Simulation summary

| compound | theory | remark | energy of the substitutional Ag above the most stable state of Ag there [eV] | energy of the pair of substitutional Ag and a vacancy on Au sites above the most stable state of Ag there [eV] | energy of the Ag interstitial or interstitialcy above the most stable state of Ag there [eV] |
|---|---|---|---|---|---|
| GB diffusion of Ag in the Σ5 (310)[001] symmetric tilt GB of fcc Au | RPBE | the same calculation in r2SCAN missed its lab check | 0.00 | 0.07 | 0.61 |